Calculations on a neutral vacancy on the Hf sublattice in Hf6N8Sc (#225) (relative to the pure elements, supercell of 30 atoms) with rev-vdW-DF2 (remark: doubtful: it includes the strain energy of another functional's geometry) yield an E_form of 5.71 eV.

Calculations on a Hg dopant on an Al site in rhombohedral LAO (#167) (substituted fraction x = 1/14) with DFT-PBEsol yield a total spin moment ms of the cell of 1 μ_B and a largest on-site spin moment of 0.242 μ_B.

Calculations on a free-standing 2D crystal of AlB3N2P2 (#8) (1 monolayer) with rev-vdW-DF2 yield a fraction of incident light absorbed by the unsupported film at 589 nm of 0.008 % and a fraction of incident light absorbed by the unsupported film at 193 nm of 16.52 %.

With optPBE-vdW, we obtain for the (10-10) surface of Ti2NbRu6Al3 (P-3m1) (11.1 Å film) an electron work function of 4.38 eV.

Calculations on the (110) PPdRu surface (#216) (3.9 Å thin film) with DFT-r2SCAN yield an electronic density of states near the Fermi level (within about 0.2 eV) of 1.030 states/eV per atom.

Calculations on the (11-20) GeHgSe surface (#156) (9.8 Å thin film) with WC (remark: doubtful: it includes the strain energy of another functional's geometry) yield a surface energy γ of 0.24 J m⁻².

With DFT-PBEsol, we obtain for the (001) Co2Ni4Pd3 surface (#12) (11.0 Å thin film) a net spin moment of 0.86 μB/atom.

Calculations on a Cu dopant on an Ag site in AgAu5 (#123) (substituted fraction x = 1/4) with DFT (LDA) yield an electronic density of states near the Fermi level (within about 0.4 eV) of 0.285 states/eV per atom.

With PET-OMAD-S (machine-learned potential), we obtain for Al4Mo2Sc (#139) a volume of 16.3 Å³ per atom.

With optB88-vdW, we obtain for the (110) AlCuPtTi surface (#216) (6.5 Å thin film) an electronic density of states near the Fermi level (within about 0.2 eV) of 0.764 states/eV per atom.

Calculations on a Ge dopant on a Te site in stannite CdCu2SiTe4 (dopant: Ge, 12.5%) with DFT-r2SCAN yield a lattice parameter a of 6.084 Å, a unit cell dimension c of 11.77 Å, an avg. dopant–NN distance (4 neighbors) of 2.444 Å and an atomic volume change ΔΩ/Ω0 of -2.744 %.

Calculations on In2S2Se3 (#8) with r²SCAN+D3(BJ) yield a mean interatomic distance between selenium and its 3 nearest neighbouring atoms of 2.595 Å and a mean interatomic distance between sulfur and its 3 nearest neighbouring atoms of 2.568 Å.

Calculations on Fr4IrO4 (#12) with DFT-r2SCAN (remark: not the ground state) yield a largest on-site spin moment of 1.359 μ_B.

With HSEsol, we obtain for the (110) surface of Ti2PdCu2 (P4/nmm) (9.0 Å film) an electronic density of states near the Fermi level (within about 0.2 eV) of 0.487 states/eV per atom.

With DFT-HSE06, we obtain for Li substituting for Si in Al2SiO5 (Pnnm) (1 in 4) a calculated largest eigenvalue gap in the neighborhood of the Fermi level of 4.189 eV, a calculated electronic gap between occupied and empty levels of 1.903 eV, a total spin moment ms of the cell of 3 μ_B and a largest on-site spin moment of 0.732 μ_B. Measurements on undoped Al2SiO5 (andalusite, Pnnm) find a band gap of 9.2 eV (300 K, normal-incidence specular reflectance).

Calculations on the neutral Cu interstitial in ordered Cs0.5K0.5MgSb (#99) (relative to the pure elements, supercell of 24 atoms) with DFT-PBEsol yield an E_form of 2.00 eV.